cubic MgSc2S4 (magnesium scandium sulfide) (Fd-3m), non-spin-polarized by PBE → modulus of rigidity (G) 26 GPa, Young's modulus 70 GPa
hexagonal EuRe2 (P6_3/mmc) by r2SCAN → modulus of rigidity (G) 30 GPa, Young's modulus 86 GPa
triclinic TlSbSe2 (P-1) by r2SCAN → modulus of rigidity (G) 10 GPa, Young's modulus 27 GPa
ScCuAl2 (Cmcm) by r2SCAN → modulus of rigidity (G) 70 GPa, Young's modulus 172 GPa
hexagonal NpB2 (neptunium diboride) (P6/mmm) by r2SCAN → modulus of rigidity (G) 167.3 GPa, Young's modulus 372 GPa
orthorhombic LiEuScTe3 (Cmcm) by r2SCAN+rVV10 → modulus of rigidity (G) 21 GPa, Young's modulus 54 GPa
monoclinic dipotassium hexabromorhenate by r2SCAN+rVV10 → modulus of rigidity (G) 7 GPa, Young's modulus 17 GPa
tetragonal RuIrCu2Zn4 (P4/mmm) by r2SCAN → modulus of rigidity (G) 45 GPa, Young's modulus 125 GPa
orthorhombic YNi2Al3 (Cmcm) by r2SCAN → modulus of rigidity (G) 60 GPa, Young's modulus 153 GPa
V3PtB4 (Pmmm) by PBE → modulus of rigidity (G) 150.4 GPa, Young's modulus 379 GPa
HgThTe (P4/nmm) by r2SCAN+rVV10 → modulus of rigidity (G) 20 GPa, Young's modulus 56 GPa
hexagonal PtNbSe2 (P6_3/mmc) by r2SCAN → modulus of rigidity (G) 48 GPa, Young's modulus 126 GPa
Heusler Co2MnGa by r2SCAN → modulus of rigidity (G) 102 GPa, Young's modulus 261 GPa
CeFe2B2C (I4/mmm), no spin by r2SCAN → modulus of rigidity (G) 61 GPa, Young's modulus 166 GPa
rhombohedral Na3BS3 (sodium orthothioborate) (R-3c) by PBE → modulus of rigidity (G) 6 GPa
ScF3 (I-4) by r2SCAN → modulus of rigidity (G) 31 GPa, Young's modulus 85 GPa